Simulation summary

ordered CuIn₀.₅Al₀.₅Te₂ [I4̄, No. 82], uniaxial strain ε = -2.4% along [110]; PET-OMAD-S (machine-learned potential); mean atomic volume: 28.1 Å3/atom